Simulation summary

monoclinic HfO2 (P2_1/c, No. 14), defect pair of an O-site vacancy and a substitutional C impurity at the O site, on O bonded to 4 Hf at 2.20 Å on average and O bonded to 4 Hf at 2.20 Å on average, magnetization 1 μB per cell at charge -1 and 0 μB per cell at charge -2, not the lowest-energy form at charge -1 by DD-r2SCAN (remark: the host also self-traps holes; such values missed their lab check) -> free-to-bound emission linewidth at 0 K (hole capture in charge state -2) 0.48 eV